Computed values

r²SCAN+U predicts that PaPtFeO6 (space group #163) has a splitting between the top valence band and the next same-spin band of 0.02 eV.
r²SCAN+rVV10 gives C18H26CuN4O4S2 (space group #2) a splitting between the top valence band and the next same-spin band of 0.44 eV and an energy offset to the valence-band maximum of the other spin channel of 0.25 eV.
r²SCAN+U gives VTiO4 (space group #14) a splitting between the top valence band and the next same-spin band of 0.00 eV.
r²SCAN+U gives Ba3Sr5MnTi7O24 (space group Cm) a splitting between the top valence band and the next same-spin band of 0.01 eV.